When the reaction Ru(dmpd)* + H2 → RuH* + Hdmpd on amorphous HfO2 with 6.7 OH per nm², carrying the product of O-H* + Ru(dmpd)2 → O-Ru(dmpd)* + Hdmpd (1.19 nm² cell) is calculated with rev-vdW-DF2//r2SCAN+rVV10 (remark: not checked against measurements; one patch of a glass that a learned potential made; the precursor's own reaction is doubtful; the reference surface relaxed to a lower form), the ΔE_TS (vs. separated reactants) is 0.00 eV and the reaction energy before product desorption, relative to the separated reactants is -0.15 eV.